With PET-OMat-S (machine-learned potential), we obtain for RuRe3 [P21/m, monoclinic] (remark: without LO-TO splitting) a highest Γ-point phonon frequency of 186 cm^-1.